{"compound": "FeSi-type osmium monosilicide (001)", "system": "t_film = 11.9 Å", "method": "PW91", "work function [eV]": 4.90}
{"compound": "Ag2PdO2 (100)", "space_group": "Immm", "system": "t_film = 10.7 Å", "method": "DFT-LDA", "work function [eV]": 5.27}
{"compound": "SrAgCoAs2", "space_group": "P4/nmm", "system": "(100) surface, 8.7 Å film", "method": "revPBE", "work function [eV]": 3.66}
{"compound": "PtPdGeSi (010)", "space_group": "P21/m", "system": "t_film = 7.2 Å", "method": "r²SCAN", "work function [eV]": 4.72}
{"compound": "CaMnBi2 (100)", "space_group": "P4/nmm", "system": "t_film = 9.1 Å", "method": "GGA-PBE", "remark": "not the ground state", "work function [eV]": 3.64}
{"compound": "Ni3Al4 (001)", "space_group": "C2/m", "system": "t_film = 12.4 Å", "method": "r²SCAN", "work function [eV]": 4.76}
{"compound": "CoCu (11-20)", "space_group": "P-6m2", "system": "t_film = 7.4 Å", "method": "GGA-PBE", "work function [eV]": 4.09}
{"compound": "WMoN (100)", "space_group": "I-4m2", "system": "t_film = 6.3 Å", "method": "GGA-PBEsol", "work function [eV]": 4.10}